Simulation summary

compound & symmetry & system & theory & remark & formation energy [eV] \\
\hline
Ag₅Al & P4/mmm & neutral Alᵢ center, 24-atom simulation cell, Ag-rich chemical potentials & r²SCAN+D3(BJ) & - & 2.78 \\
Ni₉ZnSi₂ & P4/mmm & neutral Zn_Si center, 48-atom host supercell, chemical potentials taken from the elemental phases & PET-OMat-S (machine-learned potential) & - & 1.39 \\
SnPtS₄ & P3m1 & neutral Sn_Pt center, 24-atom host supercell, chemical potentials taken from the elemental phases & SCAN & doubtful: it includes the strain energy of another functional's geometry & 0.11 \\
Sc₆AsP₂Sb₃ & C2/m & neutral Sb_P center, 36-atom host supercell, chemical potentials taken from the elemental phases & r²SCAN+D3(BJ) & doubtful: it includes the strain energy of another functional's geometry & 1.25 \\
ScRhNiZn & F-43m & neutral Sc_Zn center, 32-atom host supercell, chemical potentials taken from the elemental phases & TM & doubtful: it includes the strain energy of another functional's geometry & -0.06 \\
TiPt₄S₁₀ & P-3m1 & neutral V_Pt center (site 2 of 2), 45-atom host supercell, chemical potentials taken from the elemental phases & vdW-DF-cx & doubtful: it includes the strain energy of another functional's geometry & 4.02 \\
NaNiO₆I & P312 & neutral V_O center, 27-atom host supercell, chemical potentials taken from the elemental phases & DFT (PBEsol) & - & 1.78 \\
Pb₄S₃Se & Cmmm & neutral V_Pb center (site 2 of 4), 32-atom host supercell, chemical potentials taken from the elemental phases & SevenNet-l3i5 (machine-learned potential) & - & 1.63 \\
Zr₇TiN₈ & P4/mmm & neutral V_Zr center (site 2 of 3), 32-atom host supercell, chemical potentials taken from the elemental phases & r²SCAN+SOC & doubtful & 3.14 \\
Sr₂Ni₄GeSi & P-3m1 & neutral V_Ni center (next to 3 Ni and 3 Si), 32-atom host supercell, chemical potentials taken from the elemental phases & DFT (PBEsol) & - & 1.10 \\
Ti3WAl2 & P4/mmm & neutral He interstitial, 24-atom cell, from the pure elements & SevenNet-l3i5 (machine-learned potential) & - & 0.63 \\
Mg₂Cd₃SSe₄ & Cm & neutral Sᵢ center, 30-atom host supercell, chemical potentials taken from the elemental phases & DFT-LDA & doubtful: it includes the strain energy of another functional's geometry & 0.54 \\